Cu2CdGeTe3Se (Cm) by r2SCAN+rVV10 -> electron density of states mass 0.20 m_e, effective density of conduction states at 300 K 2.3e+18 per cm³, distance to the next conduction band 1.47 eV, hole mass 0.40 m_e, hole density of states mass 0.73 m_e, effective density of valence states at 300 K 1.6e+19 per cm³
monoclinic Ce2PuTaN6 (cerium plutonium tantalum nitride) (P2_1/c, no. 14) by r2SCAN meta-GGA -> electron density of states mass 7.3 m_e, effective density of conduction states at 300 K 4.9e+20 per cm³, distance to the next conduction band of its spin 0.00 eV, distance to the conduction bottom of the other spin 0.13 eV, hole mass 2.5 m_e, hole density of states mass 5.5 m_e
monoclinic VAsO4 (P2_1/c, no. 14) by r2SCAN meta-GGA -> electron density of states mass 11 m_e, effective density of conduction states at 300 K 9.7e+20 per cm³, distance to the next conduction band of its spin 0.00 eV, distance to the conduction bottom of the other spin 1.05 eV, hole mass 8.1 m_e, hole density of states mass 7.5 m_e
C14H8Cl5O3PS (P-1) by r2SCAN+rVV10 -> electron density of states mass 4.4 m_e, effective density of conduction states at 300 K 2.3e+20 per cm³, distance to the next conduction band 0.05 eV, hole mass 4.7 m_e, hole density of states mass 5.6 m_e, effective density of valence states at 300 K 3.4e+20 per cm³
monoclinic Sn2SiS4 (P2_1/c, no. 14) by r2SCAN+rVV10 -> electron density of states mass 2.1 m_e, effective density of conduction states at 300 K 7.9e+19 per cm³, distance to the next conduction band 0.00 eV, hole mass 1.5 m_e, hole density of states mass 2.3 m_e, effective density of valence states at 300 K 8.9e+19 per cm³
C11H13N5O4S (P-1) by r2SCAN+rVV10 -> electron density of states mass 9.2 m_e, effective density of conduction states at 300 K 7e+20 per cm³, distance to the next conduction band 0.02 eV, hole mass 10 m_e, hole density of states mass 7.7 m_e, effective density of valence states at 300 K 5.4e+20 per cm³
monoclinic Tl2PmTbSe4 (thallium promethium terbium selenide) (P2/m, no. 10) by r2SCAN+rVV10 -> electron density of states mass 1.3 m_e, effective density of conduction states at 300 K 3.9e+19 per cm³, distance to the next conduction band 0.08 eV, hole mass 0.28 m_e, hole density of states mass 0.30 m_e, effective density of valence states at 300 K 4e+18 per cm³
triclinic NaCoCl4 (sodium cobalt chloride) (P-1, no. 2) by r2SCAN+U -> electron density of states mass 8.2 m_e, effective density of conduction states at 300 K 5.9e+20 per cm³, distance to the next conduction band of its spin 0.00 eV, hole mass 8.5 m_e, hole density of states mass 7.4 m_e, effective density of valence states at 300 K 5e+20 per cm³
monoclinic Rb3Ce2ScTe6 (rubidium cerium scandium telluride) (C2/m, no. 12) by r2SCAN+rVV10 -> electron density of states mass 4.9 m_e, effective density of conduction states at 300 K 2.7e+20 per cm³, distance to the next conduction band of its spin 0.00 eV, hole density of states mass 29 m_e, effective density of valence states at 300 K 4e+21 per cm³, distance to the next valence band of its spin 0.73 eV
triclinic MgV2(PO4)2(OH)2 (P-1, no. 2) by r2SCAN+U -> electron density of states mass 16 m_e, effective density of conduction states at 300 K 1.6e+21 per cm³, distance to the next conduction band of its spin 0.14 eV, hole mass 28 m_e, hole density of states mass 16 m_e, effective density of valence states at 300 K 1.6e+21 per cm³
rhombohedral CaBi2O4 (calcium bismuth oxide) (R3m, no. 160) by r2SCAN meta-GGA -> electron density of states mass 0.67 m_e, effective density of conduction states at 300 K 1.4e+19 per cm³, distance to the next conduction band 0.90 eV, hole mass 2.5 m_e, hole density of states mass 8.5 m_e, effective density of valence states at 300 K 6.2e+20 per cm³
monoclinic CaMoF5 (calcium molybdenum fluoride) (P2_1/c, no. 14) by r2SCAN+U -> electron density of states mass 2.2 m_e, effective density of conduction states at 300 K 8e+19 per cm³, distance to the next conduction band of its spin 0.00 eV, distance to the conduction bottom of the other spin 0.42 eV, hole density of states mass 16 m_e, effective density of valence states at 300 K 1.7e+21 per cm³